Calculated properties

DFT (PBEsol) gives In₃Ga₃P₂SbAs₃ in P1, triclinic an energy of mixing from In3Ga3P2Sb4 and In3Ga3P2As4 in the C222 structure of 7.519 meV/atom.